First-principles data

NpO (neptunium oxide) in Fm-3m, cubic by MS-PBEl (remark: doubtful) → density of states within about 0.4 eV of the Fermi level 1.881 states/eV per atom, spin polarisation near the Fermi level 73.69 %